{"compound": "BN", "space_group": "F4̄3m", "system": "interstitial As (Asᵢ), charge +3", "method": "PBEsol", "on-site IFC of As (softest axis) [eV/Å²]": 42.6, "middle eigenvalue of the on-site force-constant matrix of As [eV/Å²]": 49.0, "on-site IFC of As (stiffest axis) [eV/Å²]": 49.0}
{"compound": "zinc blende BP", "space_group": "F4̄3m", "system": "As-on-B substitution (As_{B}), neutral", "method": "HSE06", "remark": "rough, as its electronic state depends on the k-points; the force constants are rough", "on-site IFC of As (softest axis) [eV/Å²]": 19.1, "middle eigenvalue of the on-site force-constant matrix of As [eV/Å²]": 19.1, "on-site IFC of As (stiffest axis) [eV/Å²]": 19.9}
{"compound": "GaInO₄Zn", "space_group": "R3m", "system": "As-on-Zn substitution (As_{Zn}), ordered model, charge +1", "method": "HSE06", "remark": "its small supercell probably lowers the symmetry", "on-site IFC of As (softest axis) [eV/Å²]": 19.6, "middle eigenvalue of the on-site force-constant matrix of As [eV/Å²]": 20.6, "on-site IFC of As (stiffest axis) [eV/Å²]": 23.9}
{"compound": "alpha-GaN", "system": "As-on-N substitution (As_{N}), neutral", "method": "HSE06", "on-site IFC of As (softest axis) [eV/Å²]": 21.9, "middle eigenvalue of the on-site force-constant matrix of As [eV/Å²]": 21.9, "on-site IFC of As (stiffest axis) [eV/Å²]": 22.6}
{"compound": "wurtzite AlN", "space_group": "P6₃mc", "system": "As-on-Al substitution (As_{Al}), charge +2", "method": "PBEsol", "on-site IFC of As (softest axis) [eV/Å²]": 32.0, "middle eigenvalue of the on-site force-constant matrix of As [eV/Å²]": 34.3, "on-site IFC of As (stiffest axis) [eV/Å²]": 34.3}
{"compound": "corundum (Al₂O₃)", "system": "As-on-O substitution (As_{O}), charge -1", "method": "HSE06", "on-site IFC of As (softest axis) [eV/Å²]": 13.4, "middle eigenvalue of the on-site force-constant matrix of As [eV/Å²]": 34.4, "on-site IFC of As (stiffest axis) [eV/Å²]": 47.1}
{"compound": "cubic AsIn", "space_group": "F4̄3m", "method": "r2SCAN", "remark": "the host's gap nearly or wholly closes in this functional", "direction-independent on-site spring constant k of arsenic [eV/Å²]": 9.4}
{"compound": "beta-N₄Si₃", "system": "As-on-N substitution (As_{N}), 6h N site, charge +2, As relaxed off the site, like an interstitial beside a vacancy", "method": "r2SCAN", "on-site IFC of As (softest axis) [eV/Å²]": 9.3, "middle eigenvalue of the on-site force-constant matrix of As [eV/Å²]": 10.1, "on-site IFC of As (stiffest axis) [eV/Å²]": 17.1}
{"compound": "β-Ga₂O₃", "system": "As-on-Ga substitution (As_{Ga}), octahedral Ga site, neutral", "method": "HSE06", "on-site IFC of As (softest axis) [eV/Å²]": 14.3, "middle eigenvalue of the on-site force-constant matrix of As [eV/Å²]": 18.4, "on-site IFC of As (stiffest axis) [eV/Å²]": 21.7}
{"compound": "rutile GeO₂", "space_group": "P4₂/mnm", "system": "As-on-Ge substitution (As_{Ge}), charge +1", "method": "HSE06", "on-site IFC of As (softest axis) [eV/Å²]": 29.2, "middle eigenvalue of the on-site force-constant matrix of As [eV/Å²]": 33.3, "on-site IFC of As (stiffest axis) [eV/Å²]": 46.8}
{"compound": "diamond cubic Si", "space_group": "Fd3̄m", "system": "interstitial As (Asᵢ), charge +1", "method": "PBEsol", "remark": "from a small supercell, whose images affect the defect strongly", "on-site IFC of As (softest axis) [eV/Å²]": 5.0, "middle eigenvalue of the on-site force-constant matrix of As [eV/Å²]": 8.7, "on-site IFC of As (stiffest axis) [eV/Å²]": 13.1}